{"compound": "Ag2MgGeSSe3", "space_group": "Cm", "method": "HLE17", "average electron effective mass [m₀]": 0.22}
{"compound": "Ge4MgSSe4", "space_group": "R3m", "method": "DFT-PBEsol", "average electron effective mass [m₀]": 0.23}
{"compound": "PbCdSeTe", "space_group": "P3m1", "method": "DFT (r2SCAN)", "average electron effective mass [m₀]": 0.25}
{"compound": "Ca2PdO4", "space_group": "Cmmm", "method": "DFT (r2SCAN)", "average electron effective mass [m₀]": 1.38}
{"compound": "PtScLiSi", "space_group": "F-43m", "method": "SCAN", "remark": "doubtful", "average electron effective mass [m₀]": 2.57}
{"compound": "CuAuAgPSe4", "space_group": "I-4", "method": "LAK", "average electron effective mass [m₀]": 0.07}
{"compound": "ordered PbSe0.5Te0.25S0.25", "space_group": "Cm", "method": "DFT (r2SCAN)", "remark": "doubtful", "average electron effective mass [m₀]": 0.16}
{"compound": "AlCuF6", "space_group": "R-3", "method": "DFT-PBEsol", "remark": "doubtful", "average electron effective mass [m₀]": 5.41}
{"compound": "Sn2HfS2Se4", "space_group": "P3m1", "method": "rVV10", "average electron effective mass [m₀]": 0.46}
{"compound": "Sc2Lu2N2O3", "space_group": "Cm", "method": "DFT (r2SCAN)", "average electron effective mass [m₀]": 1.01}
{"compound": "AlTlZnS3Te", "space_group": "P1", "method": "DFT (r2SCAN)", "average electron effective mass [m₀]": 0.24}
{"compound": "MgPbC2O6", "space_group": "R-3", "method": "rMGGAC", "remark": "doubtful", "average electron effective mass [m₀]": 1.41}
{"compound": "Bi3Sr4Rb3KAs", "space_group": "I4mm", "method": "DFT (r2SCAN)", "average electron effective mass [m₀]": 0.20}
{"compound": "Sr2SI2", "space_group": "R-3m", "method": "rVV10", "average electron effective mass [m₀]": 0.83}
{"compound": "La6N2O2SeS3", "space_group": "Cm", "method": "r²SCAN+D3(BJ)-ATM", "average electron effective mass [m₀]": 1.02}
{"compound": "Al4In2Ag3Li3Se12", "space_group": "I-4", "method": "DFT (r2SCAN)", "average electron effective mass [m₀]": 0.23}
{"compound": "Sc2Sr2O5", "space_group": "C2/m", "method": "mBJ", "average electron effective mass [m₀]": 2.46}
{"compound": "Cr3Rb3Se5S", "space_group": "Cm", "method": "DFT-PBEsol", "remark": "doubtful", "average electron effective mass [m₀]": 0.42}
{"compound": "IrNaSSe", "space_group": "R3m", "method": "DFT (r2SCAN)", "average electron effective mass [m₀]": 0.34}
{"compound": "ordered InP0.4As0.6", "space_group": "Cm", "method": "r²SCAN+D3(BJ)-ATM", "average electron effective mass [m₀]": 0.04}
{"compound": "Na2ZnSnTe4", "space_group": "I-4", "method": "r²SCAN+rVV10", "average electron effective mass [m₀]": 0.93}
{"compound": "Li2KAs", "space_group": "R3m", "method": "DFT-PBEsol", "remark": "doubtful: the gap is so narrow that the bands may be inverted", "average electron effective mass [m₀]": 0.14}
{"compound": "Li3Na3TePo2", "space_group": "Imm2", "method": "TASK", "average electron effective mass [m₀]": 0.26}
{"compound": "BiYO2S", "space_group": "P3m1", "method": "r²SCAN+rVV10", "average electron effective mass [m₀]": 0.57}
{"compound": "caesium nitrite", "space_group": "Imm2", "method": "DFT-PBEsol", "remark": "doubtful", "average electron effective mass [m₀]": 3.80}
{"compound": "Na2LiWO3F3", "space_group": "R3", "method": "DFT (r2SCAN)", "average electron effective mass [m₀]": 3.20}
{"compound": "ordered Rb1.5K0.5Po", "space_group": "P-4m2", "method": "DFT-PBEsol", "average electron effective mass [m₀]": 0.25}
{"compound": "CuSrLiCl5F", "space_group": "P1", "method": "HISS", "average electron effective mass [m₀]": 1.61}
{"compound": "YK3I6", "space_group": "R-3", "method": "DFT-PBEsol", "remark": "doubtful", "average electron effective mass [m₀]": 2.67}
{"compound": "YHS2", "space_group": "Pmn21", "method": "optB88-vdW", "average electron effective mass [m₀]": 1.38}
{"compound": "Ga3B2P5", "space_group": "Imm2", "method": "DFT (r2SCAN)", "average electron effective mass [m₀]": 0.31}
{"compound": "InBr2I", "space_group": "P63/mmc", "method": "HISS", "average electron effective mass [m₀]": 0.67}